## interstitial F in amorphous In-Ga oxide (In:Ga = 1:5), at a site where it rests at charge -1 as a fluoride ion, with F bonded to Ga at 2.00 Å, In at 2.22 Å, Fermi level at the conduction band minimum, against ½F2
HSE06 results
remark: a learned potential made the glass; not checked against measurements; one site in one model
formation energy (charge -1): -3.18 eV

## symmetric Σ19 [11̄0] tilt boundary on (116) planes in CsCl-type RhAl
r2SCAN results
radius of the largest interstitial hole, to the nearest nucleus: 2.11 Å

## the gas-phase dissociative electron attachment e⁻ + GeClBr → GeBr⁻ + Cl
ωB97M-V//ωB97X-D3(BJ) results
remark: not checked against measurements
thermochemical threshold energy at 0 K: 2.70 eV

## amorphous In-Ga-Zn oxide (In:Ga:Zn = 10:1:1), O atom (bonded to 3 In; 3.32 Å from the defect) at an O vacancy holding one H (charge -1; as H on metal; the missing O was bonded to 4 In; nearest metals In at 1.7 Å, In at 1.9 Å, In at 2.2 Å, In at 3.1 Å and In at 3.7 Å)
r2SCAN results
remark: such values missed their lab check; a learned potential made the glass; it may ionize in a larger cell; metals trap two of the electrons, and in HSE06 such forms are almost never as stable as charge +1
quadrupole coupling C_Q of ¹⁷O: 4.93 MHz
field-gradient asymmetry η: 0.83

## P42/nmc-phase HfO₂ with 3.12% O-site vacancies left uncompensated, lattice-matched to the (001) plane of the polar phase at -2% biaxial strain, in its own lowest-energy orientation, Hf₃₂O₆₂ supercell
HSE06 on r²SCAN+rVV10 geometries results
remark: not checked against measurements
computed band gap (counting any defect levels): 2.17 eV

## HfSiO4 (I41/amd), vacancy of Si, charge -4, atom: O with 2 Hf at 1.93 to 1.97 Å, 1.7 Å from the defect
r2SCAN results
Bader charge of O (ground state): -1.18 e
change in the Bader charge of O (from the perfect crystal): 0.30 e

## 4H-carborundum, Ir dopant on a Si site (Ir_{Si}), 4H phase, 1×10²⁰ cm⁻³ defects on Si h sites, charge state +1, without free-carrier scattering, orientationally averaged
HSE06 (partly with r²SCAN force constants) + T-matrix and Boltzmann transport results
remark: the same calculation in r2SCAN missed its lab check on dopants that give free carriers; the defect's scattering is probably a little low; from a small supercell, whose images affect the defect strongly
lattice thermal conductivity at 200 K: 191 W/(m K)
lattice thermal conductivity at 400 K: 118 W/(m K)
lattice thermal conductivity at 600 K: 87.5 W/(m K)

## amorphous Ga-Zn-O with Ga:Zn = 5:1, O atom (neighbours Ga at 1.79 Å (which has 4 O), Ga at 1.81 Å (5 O); 2.86 Å from the defect) at an O vacancy holding one H (charge -1; as H on metal; the missing O was bonded to 3 Ga; nearest metals Ga at 1.5 Å, Ga at 1.7 Å, Ga at 2.1 Å, Ga at 3.2 Å and Ga at 3.4 Å)
HSE06 on r²SCAN geometries results
remark: such values missed their lab check; a learned potential made the glass; metals trap two of the electrons, and in HSE06 such forms are almost never as stable as charge +1
quadrupole coupling C_Q of ¹⁷O: 5.99 MHz
field-gradient asymmetry η: 0.66

## SiHF3 adsorbed on Mo(321)
rev-vdW-DF2 results
remark: some starts fell apart, so it may be short-lived
zero-point energy change on adsorption: 0.01 eV
net Bader charge on the adsorbate: -0.11 e
work function change on adsorption (one adsorbate per 1.11 nm²): -0.20 eV
highest harmonic wavenumber of the adsorbate: 2296 cm-1

## clean Rh(111), C atom (bonded to O and S) of intact adsorbed COS, surface coverage 1.01 nm⁻²
RPBE ΔSCF on r²SCAN+rVV10 geometries results
remark: not checked against measurements; at best metastable, as a reacted form is lower
core-level C 1s binding-energy shift (relative to C bonded to O and S in gaseous COS, after adding the adsorbate-free surface's work function): -3.63 eV

## o-ZrO₂ (Pca2₁, polar) with 3.12% of O sites vacant and uncompensated, (111) film, ε_biaxial = +2%, Zr₃₂O₆₂ per cell
r²SCAN+rVV10 results
volume per cation site: 34.54 Å³
mean polar displacement of the anions from their fluorite sites: 0.282 Å
mean in-plane stress (positive if tensile): 6.1 GPa

## the reaction CN* → C* + N* on Ru(0001)
RPBE//rev-vdW-DF2 results
remark: the barrier may be too low, as DFT didn't follow the whole path
activation barrier from the adsorbed reactant: 1.45 eV